crystal  case  method  remark  log10 k_fwd (s⁻¹) at 200 °C  log10 k_fwd (s⁻¹) at 300 °C  log10 k_fwd (s⁻¹) at 400 °C
reaction Co(tmeda)Cl* → CoCl* + tmeda* on Co(0001)  tmeda: tetramethylethylenediamine  harmonic transition-state theory on rev-vdW-DF2  this method missed its lab check on barriers; a pose with a barely broken bond is lower; no saddle, and the path may rise further  3.2  5.0  6.3